First-principles data

According to HSEsol, a 2D form of MgP₂S₆Zr (on the lattice of MgP2TiS6) (remark: doubtful: this k-mesh is coarse for a metal) has a work function of 4.10 eV.
At the PW91 level, a sheet of GeBi2Se2Te2 (+2% uniaxial strain in its plane, at right angles to a shortest lattice vector) (remark: doubtful) shows a work function of 4.59 eV.
According to PBE, a sheet of FeCoO4 has a work function of 7.51 eV.
At the LDA level, a 2D form of MoReS₄ shows a work function of 4.63 eV.
According to PBE+SOC, a 2D form of MoReS₂Se₂ (remark: doubtful) has a work function of 4.04 eV.
According to PBE, a 2D form of ReS₃SeW (+3% uniaxial strain in its plane, at right angles to a shortest lattice vector) (remark: doubtful) has a work function of 4.56 eV.
According to PBE, a 2D form of Se₂Ta has a work function of 4.65 eV.
According to PBE, a 2D form of NiO (+1.6% uniaxial strain in its plane, at right angles to a shortest lattice vector, other dimensions held) has a work function of 4.95 eV.
At the PBE level, a 2D form of NbS₄Ta shows a work function of 6.00 eV.
According to WC, a 2D form of FINi (remark: doubtful) has a work function of 4.61 eV.
At the PBE+rVV10L level, a 2D form of Ga₂MnS₄ (+0.75% biaxial strain in its plane) (remark: doubtful) shows a work function of 5.72 eV.
At the r2SCAN+rVV10 level, a 2D form of S₆VY (+4.8% biaxial strain in its plane) (remark: doubtful) shows a work function of 6.44 eV.
According to PBE, a 2D form of HfSe₂SnTe₂ (-0.5% biaxial strain in its plane) (remark: doubtful) has a work function of 5.22 eV.
According to HSE06, a sheet of MoSSe (remark: doubtful: the step to a band edge, which was taken from another method's bands, may not hold here) has a work function of 5.10 eV.
At the PBEsol level, a 2D form of O₆ReW (remark: doubtful) shows a work function of 6.69 eV.
According to r²SCAN, a 2D form of S₄SnV has a work function of 6.40 eV.
At the r²SCAN level, a 2D form of Te₂Ti (remark: doubtful) shows a work function of 4.99 eV.
At the r2SCAN+SOC level, a 2D form of NbTe₄W shows a work function of 5.00 eV.
According to PBEsol, a sheet of ZrTiS2Se2 (+2% uniaxial strain along a shortest lattice vector, other dimensions held) has a work function of 5.46 eV.
At the PBEsol level, a sheet of NbS2 shows a work function of 6.11 eV.
According to LDA, a sheet of NbWMoS6 has a work function of 6.07 eV.
According to revPBE, a sheet of NbSn3S4Se4 (remark: doubtful) has a work function of 5.34 eV.
According to PBEsol, a 2D form of BrPPbTi (on the lattice of ZrPbPBr) has a work function of 4.33 eV.
According to vdW-DF2, a 2D form of HfSe₈Sn₂Zr (+2.4% uniaxial strain in its plane, at right angles to a shortest lattice vector) (remark: doubtful) has a work function of 6.07 eV.